Task: estimate the r2SCAN+rVV10 with HSE06 band edges result for the rhombohedral KTbS$_2$(10$\bar{1}$4)/rhombohedral BaTiF$_6$(01$\bar{1}$2) interface (remark: 4f levels left out).
Answer: valence offset (film less substrate) 4.89 eV and conduction offset (film less substrate) 1.39 eV

Task: estimate the r2SCAN with hybrid band edges result for a Sc$_{0.6}$Sn$_{0.4}$O$_{1.7}$/4H-SiC stack (remark: a learned potential made the glass).
Answer: hole barrier 1.91 eV

Q: What does r2SCAN+rVV10 with HSE06 band edges give for the orthorhombic Sc$_2$S$_3$(001)/tetragonal CdZnTe$_2$(100) [zincblende (110)] interface?
A: The valence offset (film less substrate) is -0.795 eV and the conduction offset (film less substrate) is -0.392 eV.

Q: What does r2SCAN+rVV10 give for tetragonal AgAlSe$_2$(101) covered by cubic Cu(110)?
A: The shortest distance across is 2.33 Å and the interface dipole is -0.235 eV.